Simulation summary

Compound & System & Functional & Remark & e²qQ/h (⁹¹Zr) [MHz] \\
\hline
monoclinic ZrO2 & (Sc(Zr) + Ta(Zr)) complex, charge -1, spin 1/2, about C1 symmetry, nucleus: Zr with 7 O at 2.06 to 2.26 Å, 3.47 Å from the atom with the most spin & r2SCAN on HSE06 geometries & not checked against measurements & -22.2 \\